Q: What does HSE06 give for the (100) face of MgCd4S3Te2 (space group No. 119) (6.5 Å thick film)?
A: The computed Eg (direct) is 2.032 eV.

Q: What does HSEsol give for the (100) face of BeCd3Te4 (space group No. 121) (12.5 Å thick film)?
A: The computed Eg (direct) is 1.438 eV.